{"formula": "asymmetric 104° (2 -3 5)/(-1 0 -1) GB in MnP-type NiSi with interstitial O", "case": "site ranked 1 of 156 from the most stable by a learned potential, 0.79 solute atoms per nm²", "xc": "PBEsol", "remark": "not checked against measurements; may depend on the cell's size", "segregation energy ΔE_seg from the energetically preferred site in bulk NiSi (negative = attractive) [eV]": -2.99}